Computed values

## Zn2Hg2SSe3 (space group P3m1)
Stillinger-Weber (force field) results
remark: without LO-TO splitting
top zone-centre optical mode: 406 cm⁻¹

## BaPdZnIn intermetallic (space group R3m)
HSE results
remark: without LO-TO splitting
top zone-centre optical mode: 171 cm⁻¹

## K4HClBr2 (space group P2/m), (001) biaxial strain, ε∥ = +2.25%, ε⊥ = 0
GGA-PBEsol results
remark: without LO-TO splitting
top zone-centre optical mode: 441 cm⁻¹

## rock-salt scandium monosulfide, uniaxial [001] strain of -1.5%
PET-MAD-S 1.6 (machine-learned potential) results
remark: without LO-TO splitting
top zone-centre optical mode: 356 cm⁻¹

## Pt4S7Te (space group R3m)
HSE results
remark: without LO-TO splitting
top zone-centre optical mode: 358 cm⁻¹

## Ni5Cd (space group P4/mmm)
r²SCAN results
remark: without LO-TO splitting
top zone-centre optical mode: 281 cm⁻¹

## V4InGa (space group C2/m)
HSE results
remark: without LO-TO splitting
top zone-centre optical mode: 321 cm⁻¹

## calcium magnesium silicide (space group F-43m)
PET-MAD-S 1.6+D3(BJ) (machine-learned potential) results
remark: without LO-TO splitting
top zone-centre optical mode: 279 cm⁻¹

## Mg2SeTe (space group P4/mmm)
MACE-MPA-0 (machine-learned potential) results
remark: without LO-TO splitting
top zone-centre optical mode: 215 cm⁻¹

## GeCu2O4 (space group C2/c)
HSE results
remark: without LO-TO splitting
top zone-centre optical mode: 814 cm⁻¹

## BaSb2Al2O7 (space group R32), uniaxial [11-20] strain of +2.4%
GGA-PBEsol results
remark: without LO-TO splitting
top zone-centre optical mode: 973 cm⁻¹

## CdGa4P4Se (space group R3m), uniaxial [0001] strain of -1%
r²SCAN results
remark: without LO-TO splitting
top zone-centre optical mode: 379 cm⁻¹

## Sc3Bi2Se (space group Immm)
r²SCAN results
remark: without LO-TO splitting
top zone-centre optical mode: 221 cm⁻¹

## lithium stannate (space group Cmmm), uniaxial [100] strain of +2.4%
DFT-LDA results
remark: without LO-TO splitting
top zone-centre optical mode: 632 cm⁻¹

## Au2SnGeTe4 (space group Fmm2)
PET-OMat-S (machine-learned potential) results
remark: without LO-TO splitting
top zone-centre optical mode: 198 cm⁻¹

## PbLaZnNbO6 (space group R3)
HSE results
remark: without LO-TO splitting
top zone-centre optical mode: 776 cm⁻¹